First-principles data

LaVNiP2 in I-4m2 by DFT (PBEsol) → density of states within about 0.2 eV of the Fermi level 0.850 states/eV per atom, spin polarisation near the Fermi level 2.48 %, shear modulus (Hill average) 51.72 GPa, Young's modulus (Hill average) 133.8 GPa, elastic constant C11 201.1 GPa, elastic constant C12 80.69 GPa